Formula & Symmetry & Functional & Result \\
\hline
La-Co-Rh-Ga compound LaCoRh2Ga4 & R-3m, No. 166 & DFT (r2SCAN) & magnitude of e²qQ/h at the Co site 12.6 MHz; highest-frequency Co NQR line 2.70 MHz; zz component of the Rh electric-field-gradient tensor in its principal axis system -0.88 ×10²¹ V/m²; EFG asymmetry parameter η at the Rh site 0.25 \\
Ca4ZrTa3N8 (calcium zirconium tantalum nitride) & R-3m, No. 166 & DFT (r2SCAN) & magnitude of e²qQ/h at the Ta site 401 MHz; highest-frequency Ta NQR line 85.6 MHz \\
Nb2CrSi2 (niobium chromium silicide) & P4/mbm, No. 127 & DFT (r2SCAN) & magnitude of e²qQ/h at the Cr site 8.93 MHz; highest-frequency Cr NQR line 4.47 MHz; zz component of the Si electric-field-gradient tensor in its principal axis system 1.47 ×10²¹ V/m²; EFG asymmetry parameter η at the Si site 0.93 \\
Mo2MnFe3 & P63/mmc & DFT (r2SCAN) & magnitude of e²qQ/h at the Mn site 5.79 MHz; highest-frequency Mn NQR line 1.74 MHz; zz component of the Fe electric-field-gradient tensor in its principal axis system -4.19 ×10²¹ V/m²; EFG asymmetry parameter η at the Fe site 0.17 \\
C11H13ON4Cl & P1, No. 1 & r2SCAN+rVV10 & magnitude of e²qQ/h at the Cl site 68.0 MHz; highest-frequency Cl NQR line 34.1 MHz \\
Sc12Ni6Te (scandium nickel telluride) & Im-3, No. 204 & DFT (r2SCAN) & magnitude of e²qQ/h at the Ni site 34.1 MHz; highest-frequency Ni NQR line 19.6 MHz; zz component of the Te electric-field-gradient tensor in its principal axis system 0.00 ×10²¹ V/m² \\
La-Ni-Pd compound La2NiPd & Amm2, No. 38 & DFT (r2SCAN) & magnitude of e²qQ/h at the Pd site 109 MHz; highest-frequency Pd NQR line 29.5 MHz \\
Sr-Mn-Rh-Sn compound Sr2MnRh4Sn3 & P-4m2, No. 115 & DFT (r2SCAN) & magnitude of e²qQ/h at the Mn site 18.7 MHz; highest-frequency Mn NQR line 5.62 MHz \\